Hf5Mo (space group Cmmm), lattice parameters set to Ta5Mo values by PBEsol -> wavenumber of the lowest-lying optical phonon at the Brillouin zone centre (negative if imaginary) 47.11 cm^-1
BeCd3S4 (space group P-43m) by PBEsol -> wavenumber of the lowest-lying optical phonon at the Brillouin zone centre (negative if imaginary) 55.32 cm^-1, ε_∞ (isotropic average) 6.141, n_∞ (orientational average) 2.478, extraordinary minus ordinary refractive index 0.000
GaAl2P3 (space group I-4m2), biaxial ε_∥ = -2%, (001) plane by r2SCAN -> wavenumber of the lowest-lying optical phonon at the Brillouin zone centre (negative if imaginary) 117.7 cm^-1, lattice thermal conductivity at room temperature, averaged over x, y and z 50.27 W m⁻¹ K⁻¹, lattice thermal conductivity κ_⊥ (normal to c) at room temperature 55.69 W m⁻¹ K⁻¹, mean phonon thermal conductivity κ_ph at room temperature, excluding phonon-isotope scattering 51.49 W m⁻¹ K⁻¹
MgCu2GeTe4 (space group I-42m), +4.5% biaxial strain in the (001) plane by r2SCAN -> wavenumber of the lowest-lying optical phonon at the Brillouin zone centre (negative if imaginary) 50.85 cm^-1
Cu3PS4 (space group P-43m), lattice parameters set to Cu3PSe4 values by HSE06 -> wavenumber of the lowest-lying optical phonon at the Brillouin zone centre (negative if imaginary) 36.98 cm^-1
AuRhCuZn (space group F-43m) by PBEsol -> wavenumber of the lowest-lying optical phonon at the Brillouin zone centre (negative if imaginary) 139.2 cm^-1, λ_e-ph 0.094, conduction-electron mean free path at room temperature 43.41 nm
Ga6Se5S (space group P3m1), at 1.5 GPa by rVV10 -> wavenumber of the lowest-lying optical phonon at the Brillouin zone centre (negative if imaginary) 21.06 cm^-1
L12 Pd3Sn (space group Pm-3m), +0.75% biaxial strain in the (111) plane by SG4 -> wavenumber of the lowest-lying optical phonon at the Brillouin zone centre (negative if imaginary) 113.6 cm^-1
RaAuSeF (space group P4/nmm) by r2SCAN -> wavenumber of the lowest-lying optical phonon at the Brillouin zone centre (negative if imaginary) -65.03 cm^-1
In2GaAl2P5 (space group I-4m2) by MACE-MPA-0 (machine-learned potential) -> wavenumber of the lowest-lying optical phonon at the Brillouin zone centre (negative if imaginary) 60.10 cm^-1
ZnSbSe (space group Pmn21) by PBEsol -> wavenumber of the lowest-lying optical phonon at the Brillouin zone centre (negative if imaginary) 34.85 cm^-1
Rb4HCl3 (space group Cmmm), pressurized to 2 GPa by PBEsol -> wavenumber of the lowest-lying optical phonon at the Brillouin zone centre (negative if imaginary) 35.29 cm^-1, ε_∞ (isotropic average) 2.609, n_∞ (orientational average) 1.615
GaAl2AsP2 (space group Cm) by PBEsol -> wavenumber of the lowest-lying optical phonon at the Brillouin zone centre (negative if imaginary) 94.83 cm^-1
Sn5S2Se3 (space group R-3m), lattice parameters set to Pb5S2Se3 values by r2SCAN -> wavenumber of the lowest-lying optical phonon at the Brillouin zone centre (negative if imaginary) -100.1 cm^-1
MgCdSTe (space group P3m1), uniaxial strain ∥ [0001]: +1%, transverse dimensions constant by PBEsol -> wavenumber of the lowest-lying optical phonon at the Brillouin zone centre (negative if imaginary) 38.96 cm^-1
ScBiO3 (space group Cc), biaxial ε_∥ = -1.5%, (100) plane by PBEsol -> wavenumber of the lowest-lying optical phonon at the Brillouin zone centre (negative if imaginary) 20.42 cm^-1, ε_∞ (isotropic average) 6.101, n_∞ (orientational average) 2.470
In4N2PAs (space group I-42m) by HISS -> wavenumber of the lowest-lying optical phonon at the Brillouin zone centre (negative if imaginary) 90.41 cm^-1
Nb2IrCo5 (space group Amm2) by PBEsol -> wavenumber of the lowest-lying optical phonon at the Brillouin zone centre (negative if imaginary) 121.9 cm^-1, λ_e-ph 0.221, conduction-electron mean free path at room temperature 8.453 nm
Be3MgSeTe3 (space group R3m), -0.8% uniaxial strain parallel to [0001] by r2SCAN -> wavenumber of the lowest-lying optical phonon at the Brillouin zone centre (negative if imaginary) 38.43 cm^-1
Fr3YF6 (space group I4/m) by PET-MAD-S 1.6+D3(BJ) (machine-learned potential) -> wavenumber of the lowest-lying optical phonon at the Brillouin zone centre (negative if imaginary) 40.17 cm^-1
ZrIn2Ga (space group P4/mmm) by PBEsol -> wavenumber of the lowest-lying optical phonon at the Brillouin zone centre (negative if imaginary) 91.14 cm^-1, ab-plane electron-phonon resistivity at room temperature 16.23 μΩ cm, c-axis electron-phonon resistivity at room temperature 23.04 μΩ cm, λ_e-ph 0.473, conduction-electron mean free path at room temperature 8.879 nm
MgCu2In2S5 (space group Cm), biaxial ε_∥ = +1.5%, (010) plane by PET-OMAD-S+D3(BJ) (machine-learned potential) -> wavenumber of the lowest-lying optical phonon at the Brillouin zone centre (negative if imaginary) 42.80 cm^-1
LuH2Se2Cl (space group P21/m) by PBEsol -> wavenumber of the lowest-lying optical phonon at the Brillouin zone centre (negative if imaginary) -115.3 cm^-1, ε_∞ (isotropic average) 5.109, n_∞ (orientational average) 2.260
InAlSe2 (space group Pnma) by PET-OMat-S (machine-learned potential) -> wavenumber of the lowest-lying optical phonon at the Brillouin zone centre (negative if imaginary) 22.35 cm^-1